DFT results

With hybrid DFT (HSE06), we obtain for Sc(Co)^{0} in Sc3Co2Pd intermetallic (No. 123) (24 atoms per supercell) a density of states within about 0.4 eV of the Fermi level of 0.350 states/eV per atom, a spin polarisation near the Fermi level of 34.58 %, a net spin moment of the cell of 3.364 μB and a largest spin moment on one atom of 1.570 μB.
Calculations on 9R-BaRuO3 with BEEF-vdW yield a density of states within about 0.4 eV of the Fermi level of 0.602 states/eV per atom.
Calculations on Cr(Zr) in ZrNi2Si2 (zirconium nickel silicide) (No. 139) (on 1 of 5 sublattice sites) with hybrid DFT (HSE06) yield a density of states within about 0.4 eV of the Fermi level of 0.374 states/eV per atom, a spin polarisation near the Fermi level of 3.71 %, a net spin moment of the cell of 2.754 μB and a largest spin moment on one atom of 3.907 μB.
With optB88-vdW, we obtain for Nb(Mo)^{0} (site 4 of 4) in NbMo15 intermetallic (No. 221) (32 atoms per supercell) a density of states within about 0.4 eV of the Fermi level of 0.602 states/eV per atom.
With DFT (PBEsol), we obtain for Zn substituting for Sn in TiCoSn (Pnma) (1 in 8) (remark: doubtful: the average over energy may be far from the value at the Fermi level itself, and can even change the other way) a density of states within about 0.4 eV of the Fermi level of 0.588 states/eV per atom.
With DFT (PBEsol), we obtain for V(Si)^{0} (site 3 of 6) in SnSi6C4Ge3 (No. 8) (42 atoms per supercell) a density of states within about 0.4 eV of the Fermi level of 0.174 states/eV per atom.
Calculations on a neutral Rh-on-Hf antisite in HfRhNiSn (F-43m) (32-atom cell) with LAK yield a density of states within about 0.4 eV of the Fermi level of 0.648 states/eV per atom.
Calculations on N substituting for Ge (site 3 of 6) in Sn3Ge3Si (Cm) (8.33% N) with hybrid DFT (HSE06) yield a density of states within about 0.4 eV of the Fermi level of 0.151 states/eV per atom.
Calculations on Eu(Ba) in BaAuZn2Ga intermetallic (No. 107) (on 1 of 5 sublattice sites) with DFT (PBEsol) yield a density of states within about 0.4 eV of the Fermi level of 0.727 states/eV per atom, a spin polarisation near the Fermi level of 32.88 %, a net spin moment of the cell of 7.207 μB and a largest spin moment on one atom of 6.811 μB.
With r²SCAN-L, we obtain for Hf(Ti) (next to 9 Pd and 5 Ti) in Ti3Pd5 intermetallic (No. 123) (on 1 of 12 sublattice sites) a density of states within about 0.4 eV of the Fermi level of 0.740 states/eV per atom.
With DFT (r2SCAN), we obtain for Au(Pd) (site 1 of 2) in TiAl3-type Pd3In (No. 139) (on 1 of 24 sublattice sites) a density of states within about 0.4 eV of the Fermi level of 0.423 states/eV per atom.
With hybrid DFT (HSE06), we obtain for P substituting for Te in Ag3GaTe4 (I-42m) (1 in 16) a density of states within about 0.4 eV of the Fermi level of 0.520 states/eV per atom.